First-principles data

Calculations on the reaction Al(dmap)Cl2* → AlCl2* + dmap* on Al/Ni-terminated NiAl(110) (dmap: 1-dimethylamino-2-propoxide) with harmonic transition-state theory on RPBE//rev-vdW-DF2 (remark: an adsorbate has partly split; DFT didn't follow the whole path) yield a log10 of the forward rate constant in s⁻¹ (200 °C) of 1.2, a log10 of the forward rate constant in s⁻¹ (300 °C) of 3.3 and a log10 of the forward rate constant in s⁻¹ (400 °C) of 4.8. With r2SCAN+rVV10, we obtain for gallium-doped Hf0.5Zr0.5O2, antipolar orthorhombic phase (Pbca), 6.25% of cation sites doped, 1.56% of oxygen sites vacant as compensation (coherent with the (111) plane of the polar phase at -1% biaxial strain, in its own most stable orientation, one SQS supercell (Hf15Zr15Ga2O63)) a volume per cation site of 32.72 Å³ and a mean in-plane stress (positive if tensile) of -3.5 GPa. With detailed balance with unit sticking on optB88-vdW//rev-vdW-DF2, we obtain for the CH2NH adsorbate on (021)-oriented C49 TiSi2 terminated by its Si plane (lattice constants a < c < b) (remark: the same calculation in rev-vdW-DF2 missed its lab check on binding energies; the surface itself rearranges) a log10 of the desorption rate constant in s⁻¹ (200 °C) of -1.7, a log10 of the desorption rate constant in s⁻¹ (300 °C) of 1.7 and a log10 of the desorption rate constant in s⁻¹ (400 °C) of 4.1. Calculations on the gas-phase reaction BCl2I → BClI + Cl with PBE0-D3(BJ) (remark: not checked against measurements) yield a bond dissociation enthalpy at 298 K of 481.5 kJ/mol and a reaction entropy at 298 K and 1 bar of 142 J/(mol K). With rev-vdW-DF2, we obtain for the reaction Sc(MeCp)* → Sc* + (MeCp)* on Al/Sc-terminated Al3Sc(111) (remark: a much lower path may exist; DFT didn't follow the whole path) a Sc-C distance in the transition state (breaking bond) of 4.15 Å, a magnitude of the transition state's imaginary frequency (rigid slab) of 53 cm-1, a net Bader charge on the adsorbate in the transition state of 0.10 e and a zero-point correction to the forward barrier of -0.02 eV. With B2GP-PLYP-D3(BJ)//ωB97X-D3(BJ), we obtain for dissociative ionization of gaseous SiF3(SH) into SiF2(SH) + F⁺ + 2 e⁻ by electron impact (remark: not checked against measurements) a thermochemical threshold energy at 0 K of 24.16 eV. With r2SCAN with HSE06 band edges, we obtain for Rh_Zr in ferroelectric orthorhombic ZrO2 (under the most favourable growth conditions for the dopant, Δμ_Rh = -0.32 eV and Δμ_Zr = -8.63 eV relative to the elemental phases) (remark: not checked against measurements) a formation energy with Fermi level at valence band top (charge -3) of 11.31 eV and a formation energy with Fermi level in mid gap of 1.01 eV. With CCSD(T)//ωB97X-D3(BJ), we obtain for cleavage of the TaH4–H bond in gas-phase TaH5 (remark: not checked against measurements) a bond dissociation energy at 0 K of 2.68 eV. Calculations on the reaction cyclo[C(CHC)CH(O)CHCCCH]* → cyclo[C(CH)CH(O)CHCCCH]* + C* on Ru(10-11) with harmonic transition-state theory on RPBE//rev-vdW-DF2 yield a log10 of the forward rate constant in s⁻¹ (200 °C) of 0.3, a log10 of the forward rate constant in s⁻¹ (300 °C) of 2.5, a log10 of the forward rate constant in s⁻¹ (400 °C) of 4.1 and a log10 of the backward rate constant in s⁻¹ (300 °C, per site at unit coverages) of 0.2. With r2SCAN, we obtain for 4H-SiC:Ga (P63mc, [Ga] = 1.3×10²¹ cm⁻³, 2.78% of Si sites) (ordered array of neutral impurities on hexagonal (h) sites, 4 nearest-neighbor C, pure host's r2SCAN lattice, local symmetry 3m, spin-orbit coupling neglected) (remark: not checked against measurements; another form is close in energy, and other methods may prefer it) a shift on doping of the lowest level into which the valence band edge splits of -0.360 eV, a spectral weight of the lowest level into which the valence band edge splits of 18 %, a shift on doping of the second-lowest level into which the valence band edge splits of 0.158 eV and a spectral weight of the second-lowest level into which the valence band edge splits of 80 %. Calculations on an O atom (bonded to 3 In and 1 Zn at 1.99 to 2.25 Å) in amorphous 3:1:2 indium-gallium-zinc oxide (defect-free, melt-quenched sample 5) with LAK on r2SCAN geometries (remark: such values missed their lab check; a learned potential made the glass) yield a quadrupole coupling C_Q of ¹⁷O of 1.90 MHz. Calculations on an O atom (bonded to 1 Ga and 3 Zn; 2.87 Å from the defect) at an O vacancy holding two H (charge +2; as one H on metal and a hydroxyl; the missing O was bonded to 3 In and 1 Zn; nearest metals Zn at 1.7 Å, In at 2.2 Å, In at 2.3 Å, In at 2.5 Å and Zn at 3.0 Å) in glassy InGaZnO4 with HSE06 on r2SCAN geometries (remark: such values missed their lab check; a learned potential made the glass; the sign means little, as η is near 1) yield a quadrupole coupling C_Q of ¹⁷O of -1.93 MHz. Calculations on an O atom (bonded to 4 In at 2.08 to 2.19 Å) in amorphous 2:2:1 indium-gallium-zinc oxide (defect-free, melt-quenched sample 7) with r2SCAN (remark: such values missed their lab check; a learned potential made the glass) yield a quadrupole coupling C_Q of ¹⁷O of 1.29 MHz and a field-gradient asymmetry η of 0.57. With PBEsol on rescaled r2SCAN geometries, we obtain for a free-standing 0.83 nm diameter [100] nanowire of IrAl (space group Pm-3m) (12 atoms per repeat, as Al6Ir6) (remark: not checked against measurements) an excess energy over the bulk crystal (0 K) of 1.074 eV/atom and an excess energy per nominal surface area (0 K) of 2.66 J/m². With PBEsol, we obtain for the band of the antisymmetric Si-C stretch of CH3 bonded to Si (mixed with the rock of CH3 bonded to Si; 2 modes per cell) at the reacting site after the step Si-H* + SiMe3(NMe2) → Si-SiMe3* + HNMe2 on 4H-SiC(0001), with one H on each top Si atom (1.0 nm² cell) (remark: the product may have lower forms) a harmonic wavenumber (intensity-weighted mean) of 664 cm-1. With r2SCAN + spin-orbit coupling, we obtain for hexagonal Zr5SiSb3 (space group P63/mcm, no. 193) (relaxed using the r2SCAN functional) a ballistic conductance per area (across the (0001) plane) of 0.315 ×10¹⁵ S/m², a ballistic conductance per area (across the (10-10) plane) of 0.220 ×10¹⁵ S/m², a ballistic conductance per area (across the (11-20) plane) of 0.220 ×10¹⁵ S/m² and a ballistic conductance per area (across the (10-11) plane) of 0.281 ×10¹⁵ S/m².